Simulation summary

When amorphous La0.8Ti0.2O1.6 on GaN is calculated with dielectric-dependent PBE0 (remark: a learned potential made the glass), the computed insulator bandgap Eg is 5.455 eV.

When an amorphous Ta0.7Ti0.3O2.35 gate dielectric on GaN is calculated with dielectric-dependent PBE0 (remark: a learned potential made the glass), the computed insulator bandgap Eg is 5.200 eV.

We ran dielectric-dependent PBE0 on an amorphous Sc0.9Si0.1O1.55 gate dielectric on 3C-SiC (remark: a learned potential made the glass; this method failed its lab check) and found that its computed insulator bandgap Eg is 6.165 eV.

When amorphous Mg0.8Ti0.2O1.2 on GaN is calculated with dielectric-dependent PBE0 (remark: a learned potential made the glass), the computed insulator bandgap Eg is 6.013 eV.